DFT results

compound & theory & energy relative to the initial configuration [eV] \\
\hline
Si: the Si(001) surface with 1 Al and 3 N added, structure dd8186 & r2SCAN & -1.26 \\